When MgBeSe2(110) surface (space group I-42d, #122) (thickness t = 4.0 Å) is calculated with r2SCAN, the electron affinity is 2.53 eV.
We ran r2SCAN+D4 on a Zn dopant on a Cu site in Cs4Cu2SbBi (space group Amm2, #38) (x_Zn = 25%) and found that its calculated widest gap near the Fermi level is 0.551 eV and its calculated gap between filled and empty levels is 0.020 eV.